F/Si(111) (1 ML, one F on each top Si), Cl atom (bonded to Si of the surface) of reacted HfCl4 (split into Cl3FHf (with F from the slab, on F) and Cl (on Si)), θ = 0.87 nm⁻² by HSE06 ΔSCF on r2SCAN+rVV10 geometries (remark: its lab check passed, but had no case like this; an idealized termination; other products may be lower) => core-level Cl 2p3/2 binding energy (from the vacuum level of the adsorbate-free surface, calibrated to one measured line) 205.39 eV
InGaZnO$_4$ (amorphous, 6.9 surface OH per nm²), C atom (in C6H18N3Si; bonded to 3 H and N; one of 6 alike) of reacted SiH(NMe2)3 (split into C6H18N3Si (on O) and H (on Ga)), θ = 0.86 nm⁻² by HSE06 ΔSCF on r2SCAN+rVV10 geometries (remark: its lab check passed, but had no case like this; one small patch, and a learned potential made the glass; the surface is metastable, as it has a lower form; other products may be lower) => core-level C 1s binding energy (from the vacuum level of the adsorbate-free surface, calibrated to one measured line) 290.78 eV
gas-phase dissociative electron attachment e⁻ + Ru(allyl)(CO)2 → Ru(allyl)(CO)⁻ + CO by PBE0-D3(BJ)//ωB97X-D3(BJ) (remark: not checked against measurements; a ground state's spin is unsure) => thermochemical threshold energy at 0 K 1.24 eV
α-cristobalite SiO2(101) with 4.9 single silanols per nm², O atom (in Cl3GeH2HfO3; bonded to Ge and Hf) of the adsorbed product of the step Ge-O-H* + HfCl4 → Ge-O-HfCl3* + HCl (earlier: GeCl4 binds at O-H and loses Cl as HCl, then H2O replaces the grafted group's Cl with OH, releasing HCl (three times)), coverage 0.61 per nm² by r2SCAN ΔSCF on r2SCAN+rVV10 geometries (remark: its lab check passed, but had no case like this; the product may have lower forms) => core-level O 1s binding energy (from the vacuum level of the adsorbate-free surface, calibrated to one measured line) 536.97 eV, core-level O 1s binding-energy shift (relative to the substrate's own line) -1.00 eV, initial-state part of the O 1s shift (relative to the substrate's own line) -0.14 eV, final-state (screening) part of the O 1s shift (relative to the substrate's own line) -0.86 eV
gas-phase reaction RhCp(CO)(thf) → RhCp(CO) + THF, thf: tetrahydrofuran by PBE0-D3(BJ) (remark: not checked against measurements; a ground state's spin is unsure) => bond dissociation enthalpy at 298 K 88.7 kJ/mol, reaction entropy at 298 K and 1 bar 167 J/(mol K)
reaction of adsorbed acac with adsorbed O to give adsorbed CH$_3$C(O)CHC(CH$_2$)O and OH on Cu(111), acac: acetylacetonate by harmonic transition-state theory on rev-vdW-DF2 (remark: this method missed its lab check on barriers; a lower minimum lies just before the saddle) => log10 of the forward rate constant in s⁻¹ (200 °C, per site at unit coverages) 7.9, log10 of the forward rate constant in s⁻¹ (300 °C, per site at unit coverages) 8.5, log10 of the forward rate constant in s⁻¹ (400 °C, per site at unit coverages) 9.0
the reaction Ti(cyclo[CCHCHCHCH])(Cp)* → Ti(Cp)* + cyclo[CCHCHCHCH]* on Si-terminated C54-TiSi2(111) by rev-vdW-DF2 (remark: this method puts whole depositions too far uphill; the surface itself rearranges) => reaction energy (each species adsorbed separately) -0.10 eV
monoclinic HfO$_2$, substitutional Si impurity at the Hf site (Si$_{Hf}$), charge -1, spin 1/2, about C1 symmetry, nucleus: O with 1 Si at 1.67 Å and 2 Hf at 2.11 to 2.19 Å, 1.67 Å from the atom with the most spin by HSE06 => net p spin on the atom (in its PAW sphere) 0.036 electrons
B-Nb$_2$O$_5$, substitutional Al impurity at the Nb site (Al$_{Nb}$) by HSE06 (remark: the host's gap is unsure) => transition level above valence band (0/-2) 1.25 eV, transition level below conduction band (0/-2) 2.92 eV
cyclo[CCHCH$_2$CHCHCHCH$_2$CH](ads) + O(ads) → cyclo[CCCH$_2$CHCHCHCH$_2$CH](ads) + OH(ads) on Rh(111) by r2SCAN+rVV10//rev-vdW-DF2 (remark: not checked against measurements; the slab's lower magnetic state isn't used) => reaction energy (each species adsorbed separately) 0.14 eV
the reaction CCHC(C)O* → CHC* + CCO* on Ru(10-11) by RPBE//rev-vdW-DF2 (remark: not checked against measurements) => reaction energy (each species adsorbed separately) -0.38 eV
hexagonal La$_2$O$_3$, substitutional Ce impurity at the La site (Ce$_{La}$) by r²SCAN (remark: this charge state isn't settled) => distance from the Ce atom to its nearest neighbour, O (charge -1) 2.34 Å, displacement of the Ce atom from the lattice site (charge -1) 0.07 Å, distance from the Ce atom to its nearest neighbour, O (charge -3) 2.36 Å, displacement of the Ce atom from the lattice site (charge -3) 0.15 Å
dissociative electron attachment to gas-phase SiCl$_3$(OSiH$_3$) yielding Cl⁻ and SiCl$_2$(OSiH$_3$) by r2SCAN-D4//ωB97X-D3(BJ) (remark: not checked against measurements) => thermochemical threshold energy at 0 K 1.11 eV
near-interfacial (V_O + Cl) defect in the a-Al$_2$O$_3$/bixbyite In$_2$O$_3$(001) heterostructure, 7.3 Å from interface 1, on the bixbyite In$_2$O$_3$ side by HSE06 (remark: one site in one model) => net spin moment (charge state +1) 0.00 μB, length of the Cl atom's shortest bond, to In (charge state +1) 2.405 Å, intrinsic atomic orbital (IAO) charge of the Cl atom (charge state +1) -0.07 e
antipolar orthorhombic (Pbca) HfO2 with Al on 6.25% of the cation sites and compensating vacancies on 1.56% of the O sites, clamped to the polar phase's (001) plane at +1% biaxial strain, in its own lowest orientation, one quasi-random Hf30Al2O63 cell by PBEsol (remark: not checked against measurements) => shortest edge of the pseudocubic cell 4.938 Å, middle edge of the pseudocubic cell 5.048 Å, longest edge of the pseudocubic cell 5.271 Å
the gas-phase reaction MoO2Br2 + SiH(NH2)3 → MoH(O)2Br + SiBr(NH2)3, second reactant: a molecular model of a hydride on nitride; surface modeled: silicon nitride by PW6B95-D3(BJ)//ωB97X-D3(BJ) (remark: not checked against measurements) => reaction enthalpy at 298 K 28.1 kJ/mol
tantalum cluster (n = 2) on a bare alpha-phase Al$_2$O$_3$(0001) substrate, prior to any reaction with the substrate by PBEsol (remark: the same calculation in r2SCAN+rVV10 missed its lab check) => energy of the heaped or upright form less the flat-lying form 0.86 eV
inward diffusion of Si at the Ta(110) surface, 1.6 Si atoms/nm², from its most stable site on the surface to that 2.15 to 4.3 Å deep by rev-vdW-DF2 (remark: not checked against measurements; the saddle leads to a state with a displaced host atom) => overall barrier (without zero-point energy) 4.28 eV, zero-point correction to the barrier 0.01 eV, rate prefactor (300 °C) 2.4e+12 s⁻¹
amorphous InGaZn$_4$O$_7$ capped with amorphous Al$_2$O$_3$, O atom (bonded to 1 H at 0.97 Å and 3 Al at 1.98 to 2.10 Å; bonded to the added H; 1.7 Å into the amorphous Al2O3 from the interface) at an O vacancy with added 2 H (charge +4; 0.1 Å into the amorphous InGaZn4O7 from the interface) in a stack by r2SCAN ΔSCF on HSE06 geometries (remark: atoms' shifts narrowly missed their lab check; one small model of the interface; includes a wider rearrangement of the stack; the passivant doesn't stay bonded at the defect) => core-level O 1s binding-energy shift (relative to the same atom without the defect) 3.93 eV
homogeneous gas-phase protolytic reaction between TiCl$_4$ and HI producing TiCl$_3$I and HCl by transition-state theory with Eckart tunneling on CCSD(T)//ωB97X-D3(BJ) (remark: the same calculation in ωB97M-V missed its lab check on rates; its basis overbinds saddles with such heavy atoms, so the barrier is probably too low) => log10 of the rate constant in cm³ molecule⁻¹ s⁻¹ (100 °C, high-pressure limit) -21.9, log10 of the rate constant in cm³ molecule⁻¹ s⁻¹ (200 °C, high-pressure limit) -19.9, log10 of the rate constant in cm³ molecule⁻¹ s⁻¹ (300 °C, high-pressure limit) -18.5, log10 of the rate constant in cm³ molecule⁻¹ s⁻¹ (400 °C, high-pressure limit) -17.5
one Y atom on free-standing pristine monolayer 1T-PtS2 by r2SCAN+rVV10 (remark: this method missed its lab check) => binding energy (at its deepest site, against the free atom, positive if bound) 6.27 eV, energy relative to the free atom (at the transition state for passing through) -3.29 eV, energy relative to bulk Y (at its deepest site) -1.94 eV, energy relative to bulk Y (at the transition state for passing through) 1.04 eV
GaAs [F$\bar{4}$3m], ordered substitutional alloy with Mg occupying 1/8 of the Ga sites, neutral Ga$_7$MgAs$_8$ supercell, space group F$\bar{4}$3m, uniaxial tension along [111], all other stress components relaxed by r²SCAN => distance between the Ga-As neighbours that the load stretches most (at 0% tensile strain) 2.487 Å, distance between the Ga-As neighbours that the load stretches most (at 1% tensile strain) 2.500 Å, distance between the Ga-As neighbours that the load stretches most (at 2.5% tensile strain) 2.522 Å, distance between the Ga-As neighbours that the load stretches most (at 5% tensile strain) 2.565 Å, distance between the Ga-As neighbours that the load stretches most (at 7.5% tensile strain) 2.622 Å, distance between the Ga-As neighbours that the load stretches most (at 10% tensile strain) 2.695 Å
W(110) whose terrace holds 3.5 F atoms per nm², etch step *WF3 + *F → WF4(g) (the W is an adatom, and takes F from the terrace), 1.13 nm² surface cell by r2SCAN+rVV10 (remark: not checked against measurements) => activation barrier 1.02 eV, reverse barrier (from the adsorbed products) 0.76 eV
the aqueous half-reaction [MnCl(H2O)5]²⁺ + e⁻ ⇌ [MnCl(H2O)5]⁺ by PBE0-D3(BJ)/SMD//B3LYP-D4 with 12 explicit outer waters (remark: the method's mean absolute error on like measurements is 0.19 V) => standard reduction potential vs SHE 1.46 V